compound, system, method, remark, "infrared intensity I⊥ (per cell, field perpendicular to the surface plane) [km/mol]"
α-cristobalite SiO2(101) slab bearing 4.9 single silanols (≡Si-OH) per square nanometer of surface, "band of the O-H stretch of hydrogen-bonded OH bonded to Si (one mode per cell) at the reacting site before the step Hf-O-H* + Zr(NMe2)4 → Hf-O-Zr(NMe2)3* + HNMe2 (earlier: HfCl4 binds at O-H and loses Cl as HCl, then H2O replaces the grafted group's Cl with OH, releasing HCl (three times)), cell covering 1.6 square nanometres", PBEsol, not checked against measurements, 290